Calculated properties

Compound  Symmetry  System  Theory  V/N [Å3/atom]
Ge3Si3N8  C2  -  DFT-PBEsol  10
YTi4Cu3O12  Im-3  uniaxially strained by -0.8% along [111]  DFT-PBE  10